Q: What does DFT (r2SCAN) give for TaSrNO<sub>2</sub> [Pmc2<sub>1</sub>, no. 26] (uniaxial strain ∥ [010]: +2%, transverse dimensions constant)?
A: The average electron effective mass is 0.73 mₑ.